DFT results

We ran DFT-HSE06 on the AlNiRuNb (110) surface (F-43m) (10.7 Å film) and found that its work function is 4.4 eV.

When YbBr2 (Pnnm) is calculated with DFT-HSE06 (remark: doubtful: two programs disagree under PBEsol; 4f levels left out), the calculated VBM–CBM gap is 5.8 eV.

When the ordered HgSe<sub>0.5</sub>Te<sub>0.5</sub> (100) surface (P-4m2) (6.7 Å film) is calculated with DFT-HSE06, the calculated direct band gap is 1.224 eV.

When Al<sub>4</sub>Rh<sub>3</sub> (R-3m) is calculated with DFT-HSE06, the D(E) averaged from about 0.4 eV below to about 0.4 eV above E<sub>F</sub> is 0.358 states/eV per atom.

When sulfur at the tellurium position in Nb<sub>3</sub>Te<sub>2</sub> (I4/mmm) (1 in 10) is calculated with BEEF-vdW, the substitutional energy is -1.0 eV.

When a (100)-oriented film of PtNb (about 9 Å thick, with V for the outermost Nb) is calculated with SCAN+rVV10, the calculated VBM–CBM gap is 0.0 eV.

We ran PET-MAD-S 1.6 (machine-learned potential) on Pt<sub>2</sub>Ru<sub>5</sub> (Immm) and found that its atomic volume is 14 Å³/atom.

We ran WC on ZnSc<sub>3</sub>Mg (Cmcm) and found that its D(E) averaged from about 0.2 eV below to about 0.2 eV above E<sub>F</sub> is 1.130 states/eV per atom.

When the ZnMnCr<sub>2</sub>F<sub>8</sub> (100) surface (C2/m) (3.4 Å film) is calculated with HISS (remark: not the ground state), the ionization potential is 4.7 eV.

We ran rev-vdW-DF2 on a two-dimensional crystal of Mo<sub>3</sub>S<sub>2</sub>Se<sub>3</sub>Te (Cm) (2 layers) and found that its orientationally averaged effective hole mass (harmonic average) is 1.773 mₑ.

We ran rVV10 on a two-dimensional crystal of TiHf<sub>2</sub>Te<sub>6</sub> (R-3) (2 layers) and found that its cleaving energy is 0.5 J m⁻².

We ran vdW-DF3-opt2 on Mo<sub>14</sub>NbTi (Cmmm) and found that its D(E) averaged from about 0.4 eV below to about 0.4 eV above E<sub>F</sub> is 0.583 states/eV per atom.